Simulation summary

| Crystal | Symmetry | Case | Method | Remark | Surface energy γ [J/m2] |
|---|---|---|---|---|---|
| tetragonal Ni4PtFeMn4(110) surface | P4/m | 9.4-Å-thick slab | HSE06 hybrid DFT | doubtful: it includes the strain energy of another functional's geometry | 1.67 |